| formula | system | theory | remark | isotropic part of the ²⁹Si hyperfine tensor [MHz] | anisotropic ²⁹Si hyperfine constant b (A∥ = a + 2b) [MHz] |
|---|---|---|---|---|---|
| 4H-SiC | Be_Si-B_Si associate, 4H polytype, charge 0, spin 1/2, on the hexagonal site of Si and the hexagonal site of Si, about C1 symmetry, nucleus: Si with 4 C at 1.86 to 1.90 Å, 1.86 Å from the atom with the most spin | PBEsol on HSE06 geometries | the cell is far too small for this state; the isotropic part lacks core polarization | 4.72 | -0.16 |